In6P4AsSb [Cm]
functional: PBE+D4
calculated energy band gap: 0.00 eV